Computed values

r²SCAN+rVV10 predicts that Zn₃Te₂I₂ [No. 115] has a net spin moment of 0.00 μ_B/atom.

r²SCAN+rVV10, for one domain at 0 K gives Na₂S [No. 160] an absolute c-axis piezoelectric strain coefficient d33 of 24.8 pC/N.

r2SCAN meta-GGA gives ZrV₂H₃ [No. 166] a density of 5.66 g/cm^3, a cohesive energy per atom of 4.03 eV/atom and a density of states at the Fermi level of 0.323 per eV per atom.

r²SCAN+rVV10 gives Rb₂PdI₆ [No. 12] a net spin moment of 0.00 μ_B/atom.

r²SCAN, of the electrons alone, at long wavelengths predicts that NaAlSiS₄ [No. 82] has an index of refraction of 1.912 and a birefringence of 0.261.

r2SCAN meta-GGA gives SrPdP [No. 194] an average volume per atom of 22.1 A^3/atom.

r2SCAN meta-GGA predicts that BaCaPt [Pnma] (wavelength: 633, thickness: 10) has a lowest principal plasma energy of 2.14 eV, a spectral width of the transparent region above the lowest plasmon frequency of 0.00 eV, a spectral reflectance at 633 nm of 62 %, a LSPR quality factor −ε′/ε″ (λ = 633 nm) of 0.68, a lightness in CIE L*a*b* colour space of 80 and a redness (a*) of -7.

r2SCAN meta-GGA predicts that NiZrSe₂ [No. 156] has an average volume per atom of 19.5 A^3/atom.

r2SCAN meta-GGA gives Ti₂CN [No. 166] a density of 5.13 g/cm^3, an energy above the lowest-energy combination of other phases of 3 meV atom⁻¹ and a density of states at the Fermi level of 0.33 per eV per atom.

HSE06 hybrid DFT gives SbPO₄ [No. 11] an average volume per atom of 14.6 A^3/atom.

r2SCAN meta-GGA predicts that KAgZnS2 [P3m1] has a heat of formation of -0.79 eV/atom.

GGA-PBEsol gives Li₆PbSi [No. 156] an average volume per atom of 16.8 A^3/atom.

r²SCAN+rVV10 predicts that Na3NbO4 [C2] has a density of 3.87 g/cm^3, an energy above the lowest-energy combination of other phases of 34 meV atom⁻¹ and a cohesive energy per atom of 5.13 eV/atom. When Na3NbO4 (cubic) is measured, the density is 3.83 g/cm³.

r²SCAN+rVV10 predicts that K₂Sn₂Si₂O₇ [No. 164] has a density of 4.03 g/cm^3, an energy above the lowest-energy combination of other phases of -51 meV atom⁻¹ and a cohesive energy per atom of 5.40 eV/atom.

a switching path (energies and Berry phases in r²SCAN) predicts that Mg₃TeO₆ [No. 146] has an ideal switching field of 72.5 MV/cm.

GGA-PBEsol gives LiBCl₄ [No. 82] a density of 1.91 g/cm^3.

GGA-PBE gives Rh2HgBi3 [Fmm2] an average volume per atom of 22.6 A^3/atom.

r²SCAN+rVV10 predicts that Na₂HfSe₃ [No. 15] has a heat of formation of -1.53 eV/atom.

HSE06 hybrid DFT predicts that Li2BaTiSe4 [I-42m] has a theoretical smallest direct gap of 2.54 eV.

GGA-PBEsol predicts that Mg₂Ti₂C [No. 166] has a ρ(300 K) for 8 nm × 8 nm wire of 42.1 μΩ-cm.

r2SCAN meta-GGA gives SrBC₃N₃ [No. 167] (remark: without LO-TO splitting) a highest-frequency Γ mode without LO–TO splitting of 2166 cm⁻¹.

r²SCAN+rVV10 gives Zr(SCN)₂S [No. 12] an energy above the lowest-energy combination of other phases of 343 meV atom⁻¹.

r²SCAN+rVV10 predicts that In₃AsSe₂Br₂ [No. 44] has a net spin moment of 0.00 μ_B/atom.

r²SCAN with independent particles and HSE06's gap, at 589 nm gives LiNbMoO₆ [No. 7] a birefringence at 589 nm (if below the direct band gap) of 0.144 and a sub-direct-gap refractive index n(589 nm) of 2.36.